Computed values

hexagonal TaV3Te8 (space group P-6m2), As_Te center (site 4 of 4), 1 of 24 replaced by rVV10 (remark: doubtful) -> total spin moment ms of the cell 7.87 μB
orthorhombic NbCl2BrI (space group Immm), V_I^{0} center, 30-atom host supercell by r2SCAN+D3(BJ) -> total spin moment ms of the cell 1 μB, maximum local spin moment 0.166 μB
tetragonal ordered Cd0.75Zn0.25Te (space group I-42m), Sb_Cd center (site 1 of 2), 1 of 12 replaced by r²SCAN (remark: doubtful: the moment doesn't fit the electron count, so bands are partly filled on this k-mesh) -> total spin moment ms of the cell 0.707 μB, maximum local spin moment 0.208 μB
Sr5O4 (space group I4/m), W substituting for Sr (5-fold site), 1 in 20 by PBEsol+SOC (remark: doubtful: the moment doesn't fit the electron count, so bands are partly filled on this k-mesh) -> total spin moment ms of the cell 3.171 μB, maximum local spin moment 1.697 μB, maximum absolute local orbital moment 0.049 μB